DFT results

formula; space group; theory; valence band edge splitting ΔE_v between spin channels [eV]; spin splitting between the conduction band edges [eV]
C8H20Cu3N2O14P4; P-1; r2SCAN+rVV10; 0.08; 0.12